{"formula": "the second intermediate in the aqueous cleavage of the Si-N bond of Si(CH3)(NH2)2-NHSiH3 (a cluster model of SiCN) by H2PO4⁻", "case": "3 further explicit waters, etchant at 1 mol/L, associative path; at this point: adduct", "xc": "ωB97M-V/SMD//B3LYP-D4", "Si-N Wiberg bond order (bond to the leaving group)": 0.41, "intrinsic atomic orbital charge on the central Si [e]": 1.67, "intrinsic atomic orbital charge on the leaving N [e]": -0.94, "Si-O Wiberg bond order (new bond)": 0.65}